{"compound": "IrGa2Bi3O9", "space_group": "P-3, no. 147", "method": "HSE06+D3", "theoretical band gap [eV]": 1.87}
{"compound": "TlCdTi3B4", "space_group": "R3m, no. 160", "method": "DFT (r2SCAN)", "volume [Å³ per atom]": 12.4}
{"compound": "CaSiF6", "space_group": "R-3", "method": "PBE0", "theoretical band gap [eV]": 10.51}
{"compound": "CrAg3F6", "space_group": "R-3, no. 148", "method": "DFT (r2SCAN)", "formation energy [eV per atom]": -1.97}
{"compound": "SbAsI6", "space_group": "R3, no. 146", "method": "r2SCAN+rVV10", "volume [Å³ per atom]": 39.2}
{"compound": "Al10Ga2BeZn5O24", "space_group": "C2, no. 5", "method": "DFT (r2SCAN)", "density [g/cm³]": 4.77, "energy above competing phases [meV/atom]": 21, "cohesive energy [eV/atom]": 5.66}
{"compound": "Ga2Ba6TeO12", "space_group": "C2/m, no. 12", "method": "hybrid DFT (HSE06)", "theoretical band gap [eV]": 4.06}
{"compound": "NbBiO5", "space_group": "P-1, no. 2", "system": "(100) face", "method": "DFT (r2SCAN)", "ionization potential [eV]": 7.90}
{"compound": "MoV2O7", "space_group": "P-1, no. 2", "method": "r2SCAN+U", "theoretical band gap [eV]": 0.00}
{"compound": "Be3ZnMgSe3S2", "space_group": "Cmc21, no. 36", "method": "hybrid DFT (HSE06)", "theoretical band gap [eV]": 3.60}
{"compound": "SnSrF4", "space_group": "P4/nmm, no. 129", "method": "r2SCAN+rVV10", "density [g/cm³]": 5.10, "energy above competing phases [meV/atom]": 15, "cohesive energy [eV/atom]": 4.85}
{"compound": "silver dithionate", "space_group": "P321, no. 150", "method": "r2SCAN+rVV10", "volume [Å³ per atom]": 14.4}